DFT results

According to revTPSS, a sheet of MoO3 (+1.2% biaxial strain in its plane) has an electron affinity χ of 6.4 eV.
According to PBE, a nanosheet of ordered W0.5Mo0.5O3 (uniaxially strained by +2.4% along a shortest lattice vector) (remark: doubtful) has an electron affinity χ of 7.0 eV.
According to HSE06@PBE, a nanosheet of GeSb2Se4 (remark: doubtful) has an electron affinity χ of 5.4 eV.
At the HSE06@PBE level, a nanosheet of GeS (ε_biax = +3% in plane) shows an electron affinity χ of 3.0 eV.
According to r²SCAN, a nanosheet of WSeTe (ε_biax = +2.4% in plane) has an electron affinity χ of 4.0 eV.
At the PBEsol level, a nanosheet of Bi4Sb2Te9 shows an electron affinity χ of 4.4 eV.
According to LDA, a nanosheet of Sn2Ge2S3Te (remark: doubtful) has an electron affinity χ of 4.5 eV.
At the r²SCAN+rVV10 level, a sheet of GaTe (-2% biaxial strain in its plane) shows an electron affinity χ of 3.7 eV.
At the r²SCAN level, a nanosheet of ZrSSe (ε_biax = +0.5% in plane) (remark: doubtful) shows an electron affinity χ of 5.2 eV.
At the SCAN level, a sheet of Bi3SbTe6 (+2% uniaxial strain along a shortest lattice vector) shows an electron affinity χ of 4.7 eV.
At the PBE level, a sheet of GeF4 shows an electron affinity χ of 6.5 eV.
At the PBE level, a sheet of SnZrS4 shows an electron affinity χ of 6.5 eV.
According to r²SCAN+D3(BJ), a nanosheet of ordered InSe0.5S0.5 (remark: doubtful) has an electron affinity χ of 4.4 eV.
At the MS2 level, a nanosheet of ordered In0.5Ga0.5S (uniaxial strain ε_yy = -1.5%, y in-plane and ⊥ shortest lattice vector) (remark: doubtful) shows an electron affinity χ of 3.9 eV.
At the PBE level, a nanosheet of ordered Cd0.5Zn0.5Cl2 shows an electron affinity χ of 3.8 eV.
According to PBE, a nanosheet of V2MoReSeS7 (remark: doubtful) has an electron affinity χ of 5.2 eV.
At the vdW-DF-cx level, a sheet of WMoS4 (+1% uniaxial strain in its plane, at right angles to a shortest lattice vector) shows an electron affinity χ of 4.3 eV.
According to revPBE+D3, a sheet of In3GaSe4 (+2% biaxial strain in its plane) (remark: doubtful) has an electron affinity χ of 4.1 eV.
According to PBEsol, a nanosheet of SnSSe has an electron affinity χ of 5.3 eV.
At the WC level, a sheet of HfPtS2Se2 (remark: doubtful) shows an electron affinity χ of 4.8 eV.
According to HSE06+D3(BJ), a sheet of AsSbSTe2 (+3.2% biaxial strain in its plane) (remark: doubtful) has an electron affinity χ of 5.1 eV.
According to PBE, a nanosheet of Al2InGaTeSe3 (ε_biax = +2% in plane) (remark: doubtful) has an electron affinity χ of 4.1 eV.
At the r²SCAN level, a sheet of TlI (+3% biaxial strain in its plane) shows an electron affinity χ of 2.4 eV.
At the PBEsol level, a nanosheet of ScSbSeTe2 (ε_biax = +1% in plane) (remark: doubtful) shows an electron affinity χ of 4.1 eV.